{"compound": "chalcopyrite CuGaSe2", "system": "+1.6% isotropic strain within the (001) plane", "method": "PBEsol", "lattice parameter a [Å]": 5.679, "lattice parameter c [Å]": 10.90, "ρ [g/cm³]": 5.503, "mean nearest-neighbour distance [Å]": 2.414, "minimum first-shell distance around Se [Å]": 2.401, "longest Se bond length in the first coordination shell [Å]": 2.452, "expt.": "unstrained CuGaSe2 (chalcopyrite, I-42d): a = 5.614, c = 11.03 Å (298 K), density = 5.56 g/cm³"}
{"compound": "Hf3Se5Te", "system": "sheet", "method": "PBE", "lattice parameter a [Å]": 3.804, "unit-cell parameter b [Å]": 19.75, "mean nearest-neighbour distance [Å]": 2.698, "out-of-plane distance between the outermost atoms [Å]": 3.459, "minimum first-shell distance around Hf [Å]": 2.665, "longest Hf bond length in the first coordination shell [Å]": 2.910}
{"compound": "orthorhombic Hg2Cd2SeSTe2", "space_group": "Pmm2", "system": "+0.5% isotropic strain within the (001) plane", "method": "LDA", "lattice parameter a [Å]": 4.403, "unit-cell parameter b [Å]": 17.64, "lattice parameter c [Å]": 6.108, "ρ [g/cm³]": 6.945, "mean nearest-neighbour distance [Å]": 2.630, "minimum first-shell distance around Hg [Å]": 2.587}
{"compound": "trigonal ordered Sn0.75Si0.25O2", "space_group": "P3m1", "method": "PBE", "lattice parameter a [Å]": 5.990, "lattice parameter c [Å]": 9.990, "ρ [g/cm³]": 2.740, "mean nearest-neighbour distance [Å]": 1.795}
{"compound": "monoclinic ZrTiPt2Si4", "space_group": "Pm", "system": "+1.5% isotropic strain within the (010) plane", "method": "PBE", "lattice parameter a [Å]": 5.335, "unit-cell parameter b [Å]": 3.987, "lattice parameter c [Å]": 5.834, "ρ [g/cm³]": 8.586, "mean nearest-neighbour distance [Å]": 2.570, "minimum first-shell distance around Pt [Å]": 2.516}
{"compound": "C14 YOs2", "space_group": "P63/mmc", "system": "-4.5% isotropic strain within the (0001) plane", "method": "r2SCAN", "lattice parameter a [Å]": 5.030, "lattice parameter c [Å]": 9.335, "ρ [g/cm³]": 15.24, "mean nearest-neighbour distance [Å]": 2.685, "minimum first-shell distance around Os [Å]": 2.467, "longest Os bond length in the first coordination shell [Å]": 2.763, "expt.": "unstrained YOs2 (MgZn2 type (C14), P63/mmc): a = 5.307, c = 8.786 Å"}
{"compound": "LaTi2SbO6", "space_group": "Cm", "system": "at 8 GPa", "method": "PBEsol", "lattice parameter a [Å]": 5.643, "unit-cell parameter b [Å]": 5.354, "lattice parameter c [Å]": 7.750, "ρ [g/cm³]": 6.459, "mean nearest-neighbour distance [Å]": 2.010, "minimum first-shell distance around Sb [Å]": 2.237}
{"compound": "rhombohedral NaMoO2", "space_group": "R-3m", "system": "-1.2% isotropic strain within the (0001) plane", "method": "PBEsol", "lattice parameter a [Å]": 2.792, "lattice parameter c [Å]": 17.86, "ρ [g/cm³]": 6.233, "mean nearest-neighbour distance [Å]": 2.155, "minimum first-shell distance around O [Å]": 2.114, "longest O bond length in the first coordination shell [Å]": 2.278, "expt.": "unstrained NaMoO2 (α-NaFeO2 type, R-3m): a = 2.92, c = 17.12 Å"}
{"compound": "hexagonal K10N3I", "space_group": "P-6m2", "system": "+2.4% strain applied along the [0001] axis", "method": "PBEsol", "lattice parameter a [Å]": 10.34, "lattice parameter c [Å]": 5.564, "ρ [g/cm³]": 1.806, "mean nearest-neighbour distance [Å]": 2.910, "minimum first-shell distance around I [Å]": 4.007, "longest I bond length in the first coordination shell [Å]": 4.007}
{"compound": "orthorhombic GaInAsSb", "space_group": "Pmm2", "system": "-1% strain applied along the [010] axis", "method": "PBE", "lattice parameter a [Å]": 4.362, "unit-cell parameter b [Å]": 4.355, "lattice parameter c [Å]": 6.256, "ρ [g/cm³]": 5.328, "mean nearest-neighbour distance [Å]": 2.622, "minimum first-shell distance around Ga [Å]": 2.568}
{"compound": "orthorhombic TiF2Br2", "space_group": "Cmmm", "method": "PBE+D3(BJ)", "lattice parameter a [Å]": 3.906, "unit-cell parameter b [Å]": 16.15, "lattice parameter c [Å]": 3.902, "ρ [g/cm³]": 3.314, "mean nearest-neighbour distance [Å]": 2.132}
{"compound": "tetragonal TaW3Si8", "space_group": "I4/mmm", "system": "+3% strain applied along the [001] axis", "method": "PBE", "lattice parameter a [Å]": 4.558, "lattice parameter c [Å]": 16.38, "ρ [g/cm³]": 9.341, "mean nearest-neighbour distance [Å]": 2.653, "minimum first-shell distance around Ta [Å]": 2.659, "longest Ta bond length in the first coordination shell [Å]": 2.744}
{"compound": "monoclinic HgZn3S3Te", "space_group": "Cm", "method": "PBEsol", "lattice parameter a [Å]": 14.92, "unit-cell parameter b [Å]": 3.956, "lattice parameter c [Å]": 6.890, "ρ [g/cm³]": 5.697, "mean nearest-neighbour distance [Å]": 2.405, "conventional unit cell angle β [degrees]": 117.2}
{"compound": "rhombohedral Si7C3Ge4", "space_group": "R3m", "method": "PBE", "lattice parameter a [Å]": 3.566, "lattice parameter c [Å]": 62.83, "ρ [g/cm³]": 3.767, "mean nearest-neighbour distance [Å]": 2.111}
{"compound": "CuV4O11", "space_group": "Cm", "method": "PBE+U", "lattice parameter a [Å]": 15.26, "unit-cell parameter b [Å]": 3.616, "lattice parameter c [Å]": 7.374, "conventional unit cell angle β [degrees]": 104.3}
{"compound": "rhombohedral ZrSnPtSe6", "space_group": "R3", "method": "rev-vdW-DF2", "lattice parameter a [Å]": 6.515, "lattice parameter c [Å]": 18.22, "ρ [g/cm³]": 6.535, "mean nearest-neighbour distance [Å]": 2.588}
{"compound": "trigonal Se", "space_group": "P3221", "method": "PBE+D3(BJ)", "lattice parameter a [Å]": 4.059, "lattice parameter c [Å]": 5.136, "ρ [g/cm³]": 5.368, "mean nearest-neighbour distance [Å]": 2.445, "minimum first-shell distance around Se [Å]": 2.445, "longest Se bond length in the first coordination shell [Å]": 2.445, "expt.": "a = 4.36, c = 4.95 Å (gray (hexagonal)), density = 4.81 g/cm³ (gray (metallic), hexagonal, 293 K)"}
{"compound": "orthorhombic CaCeZr2O7", "space_group": "Imma", "method": "PBE", "lattice parameter a [Å]": 7.451, "unit-cell parameter b [Å]": 7.600, "lattice parameter c [Å]": 10.64, "ρ [g/cm³]": 5.234, "mean nearest-neighbour distance [Å]": 2.142, "minimum first-shell distance around Ce [Å]": 2.234}
{"compound": "Ba3SrO2I4", "space_group": "Cm", "system": "-2.4% uniaxial strain along [010]", "method": "PBE", "lattice parameter a [Å]": 15.58, "unit-cell parameter b [Å]": 6.652, "lattice parameter c [Å]": 7.937, "ρ [g/cm³]": 4.732, "mean nearest-neighbour distance [Å]": 2.888, "minimum first-shell distance around O [Å]": 2.384}
{"compound": "LiCr2InF8", "space_group": "I422", "system": "-2.4% biaxial strain in the (001) plane", "method": "PBE", "lattice parameter a [Å]": 5.167, "lattice parameter c [Å]": 10.56, "ρ [g/cm³]": 4.450, "mean nearest-neighbour distance [Å]": 2.027, "minimum first-shell distance around In [Å]": 2.224, "longest In bond length in the first coordination shell [Å]": 2.224}
{"compound": "monoclinic PtNi3Ge4", "space_group": "Pm", "system": "+1.5% isotropic strain within the (001) plane", "method": "PBE", "lattice parameter a [Å]": 5.549, "unit-cell parameter b [Å]": 3.614, "lattice parameter c [Å]": 5.869, "ρ [g/cm³]": 9.336, "mean nearest-neighbour distance [Å]": 2.401, "minimum first-shell distance around Ge [Å]": 2.341}
{"compound": "triclinic CuFeV4O12", "space_group": "P-1", "system": "-0.5% strain applied along the [100] axis", "method": "LDA", "lattice parameter a [Å]": 5.002, "unit-cell parameter b [Å]": 6.645, "lattice parameter c [Å]": 7.011, "ρ [g/cm³]": 4.008, "mean nearest-neighbour distance [Å]": 1.720, "minimum first-shell distance around O [Å]": 1.639}
{"compound": "Sn2Si3CGe4", "space_group": "Imm2", "method": "r2SCAN", "lattice parameter a [Å]": 3.880, "unit-cell parameter b [Å]": 3.938, "lattice parameter c [Å]": 27.99, "ρ [g/cm³]": 4.847, "mean nearest-neighbour distance [Å]": 2.361, "minimum first-shell distance around C [Å]": 2.128}
{"compound": "GaVC2", "space_group": "P63mc", "method": "PBEsol", "lattice parameter a [Å]": 3.295, "lattice parameter c [Å]": 10.00, "ρ [g/cm³]": 5.110, "mean nearest-neighbour distance [Å]": 1.908}
{"compound": "orthorhombic In2Ga2SeTe3", "space_group": "Pmm2", "system": "under an applied pressure of 4.5 GPa", "method": "PBEsol", "lattice parameter a [Å]": 4.047, "unit-cell parameter b [Å]": 5.815, "lattice parameter c [Å]": 8.184, "ρ [g/cm³]": 7.163, "mean nearest-neighbour distance [Å]": 2.813, "minimum first-shell distance around Ga [Å]": 2.727}
{"compound": "hexagonal TiAg", "space_group": "P-6m2", "system": "under an applied pressure of 7.5 GPa", "method": "PBEsol", "lattice parameter a [Å]": 2.751, "lattice parameter c [Å]": 4.734, "ρ [g/cm³]": 8.334, "mean nearest-neighbour distance [Å]": 2.751, "average nearest-neighbor distance at the 12-coordinate Ag site [Å]": 2.801}
{"compound": "orthorhombic TiVO4", "space_group": "Pnc2", "method": "r2SCAN", "lattice parameter a [Å]": 4.845, "unit-cell parameter b [Å]": 4.502, "lattice parameter c [Å]": 5.478, "ρ [g/cm³]": 4.524, "mean nearest-neighbour distance [Å]": 1.875, "minimum first-shell distance around V [Å]": 1.879}
{"compound": "monoclinic CO2", "space_group": "C2", "system": "-3% isotropic strain within the (001) plane", "method": "PBEsol", "lattice parameter a [Å]": 5.879, "unit-cell parameter b [Å]": 9.692, "lattice parameter c [Å]": 4.049, "ρ [g/cm³]": 2.751, "mean nearest-neighbour distance [Å]": 1.380, "minimum first-shell distance around C [Å]": 1.367, "expt.": "unstrained CO2 (solid, Pa-3): density = 1.56 g/cm³ (solid)"}
{"compound": "monoclinic Na6Cr2O7", "space_group": "Pc", "method": "PBE+U", "lattice parameter a [Å]": 6.077, "unit-cell parameter b [Å]": 8.231, "lattice parameter c [Å]": 10.59, "conventional unit cell angle β [degrees]": 123.3}
{"compound": "cinnabar (HgS)", "system": "-2% isotropic strain within the (0001) plane", "method": "PBE+D3(BJ)", "lattice parameter a [Å]": 4.082, "lattice parameter c [Å]": 9.642, "ρ [g/cm³]": 8.330, "mean nearest-neighbour distance [Å]": 2.417, "minimum first-shell distance around Hg [Å]": 2.417, "longest Hg bond length in the first coordination shell [Å]": 2.417, "expt.": "unstrained HgS (red, hexagonal, P3121): density = 8.17 g/cm³ (298 K); unstrained HgS (α, cinnabar, P3121): a = 4.149, c = 9.495 Å"}
{"compound": "monoclinic MgZn2O3", "space_group": "C2", "system": "C2 atomic arrangement with 56% mixed pairs", "method": "PBE", "lattice parameter a [Å]": 10.30, "unit-cell parameter b [Å]": 4.628, "lattice parameter c [Å]": 6.523, "ρ [g/cm³]": 4.566, "mean nearest-neighbour distance [Å]": 1.991, "conventional unit cell angle β [degrees]": 108.1}
{"compound": "orthorhombic ZrSi3O8", "space_group": "Fmm2", "method": "PBE", "lattice parameter a [Å]": 5.487, "unit-cell parameter b [Å]": 13.02, "lattice parameter c [Å]": 14.03, "ρ [g/cm³]": 2.010, "mean nearest-neighbour distance [Å]": 1.651, "minimum first-shell distance around O [Å]": 1.620}